Simulation summary

Sc2Pt2InAl3 (Cm) was studied in DFT (r2SCAN), where its interband ε2 at 0.5 eV equals 43, its interband ε2 at 0.75 eV equals 29, its interband ε2 at 1 eV equals 23, its interband ε2 at 1.25 eV equals 31, its interband ε2 at 1.5 eV equals 29 and its interband ε2 at 2 eV equals 18.
Within DFT (r2SCAN), tetragonal Co3PtAl4 intermetallic (P4/mmm) is found to have a total magnetic moment per atom of 0.0 μB per atom.
ZrTi2O6 (P1) was studied in r²SCAN with spin–orbit coupling, where its r2SCAN+SOC band gap equals 3.15 eV.
Within r²SCAN+rVV10, C28H26Si2 (P-1) is found to have an energy spacing of the two uppermost valence bands of 0.64 eV.
orthorhombic zirconium tungsten nitride Zr3WN6 (Cmc21) was studied in DFT (r2SCAN), where its average Bader charge of Zr equals 2.41 e, its average Bader charge of W equals 2.40 e and its average Bader charge of N equals -1.61 e.
Within r²SCAN+rVV10, AsTeSe3 (P21/m) is found to have a K0 of 32 GPa.
tetragonal Ag12Al3Sn intermetallic (P4/mmm) was studied in DFT (r2SCAN), where its average imaginary part of the interband relative permittivity (800–2500 nm) equals 25.
Within hybrid DFT (HSE06), Ag2HfF6 (P-62m) is found to have a calculated bandgap energy of 4.6 eV.